DFT results

DFT-r2SCAN predicts that NpO₆Rb₂Zr in Fm-3m, no. 225 has an electron density-of-states effective mass of 9.9 m0, an effective density of states in the conduction band at room temperature of 7.8e+20 per cm³, a gap to the next-higher conduction band in the same spin channel of 0.00 eV, a m_dh* of 38 m0, a 300 K effective density of valence-band states N_V of 5.8e+21 per cm³ and an energy separation to the next valence band of the same spin of 0.40 eV.